MgSnO2 (magnesium tin oxide) (#105) | PBE+D3 (remark: doubtful: it includes the strain energy of another functional's geometry) | E − E(Imma ordering) 23.96 meV/atom